Calculated properties

We ran DFT (r2SCAN) on InWO4F in C2/m and found that its number of electrons in occupied 5s states per In atom is 0.4, its band center ε_5s − E_VBM of occupied In states is -5.17 eV, its number of electrons in occupied 5p states per In atom is 0.6, its band center ε_5p − E_VBM of occupied In states is -3.43 eV, its number of electrons in occupied 5d states per W atom is 3.2 and its band center ε_5d − E_VBM of occupied W states is -3.24 eV.

When Ag₂HgSeSiTe₃ in No. 8 is calculated with r2SCAN+rVV10, the compression modulus is 38 GPa.

When intermetallic LaMg₂Cu in No. 63 is calculated with DFT (r2SCAN), the hyperbolic spectral bandwidth Δ(ħω) is 0.00 eV and the interband ε_2 averaged over 800–2500 nm is 40.

When Y2ScRhGa3Si2 in Amm2 is calculated with DFT (r2SCAN), the L* is 75, the color coordinate a* is 4, the colour coordinate b* is -4 and the C* value in CIELAB color space is 6.

When La₂N₂Se in No. 15 is calculated with DFT (r2SCAN), the Pugh's ratio B/G is 1.66, the longitudinal elastic wave velocity (v_l) is 4.89 km/s, the sound velocity v_T (shear mode) is 2.83 km/s, the average sound velocity is 3.14 km/s, the Debye temperature is 343 K and the glass limit of κ_lat is 0.79 W m-1 K-1.

When intermetallic Ni₂Ru₂Ir in No. 11 is calculated with DFT (r2SCAN), the Fermi-level DOS including spin-orbit effects is 1.22 per eV per atom and the cohesive energy per atom with spin-orbit coupling (SOC) is 5.49 eV atom⁻¹.

We ran DFT (r2SCAN) on N₂SiSr in No. 122 and found that its m_h* (ab plane) is 1.1 mₑ and its hole mass parallel to the c-axis is 3.0 mₑ.

We ran DFT (r2SCAN) on Mn₄Cu₂Ga₂N (manganese copper gallium nitride) in No. 123 and found that its calculated band gap is 0.0 eV.